First-principles data

CaIn$_{2}$Si$_{2}$O$_{8}$ (P-3c1) was studied in MACE-MPA-0 (machine-learned potential), where its lowest ω$_{opt}$(Γ) (< 0 if imaginary) equals 20.67 1/cm. Al$_{3}$P$_{2}$As (P3m1) was studied in GGA-PBE, where its lowest ω$_{opt}$(Γ) (< 0 if imaginary) equals 78.60 1/cm and its average ε$_{∞}$ equals 8.572. Within PET-OMAD-S (machine-learned potential), InSbPAs (Pmm2) (on the lattice of InGaPAs) is found to have a lowest ω$_{opt}$(Γ) (< 0 if imaginary) of -63.54 1/cm. Within PET-OMat-S (machine-learned potential), Bi2InN3 (P-3m1) is found to have a lowest ω$_{opt}$(Γ) (< 0 if imaginary) of -126.3 1/cm.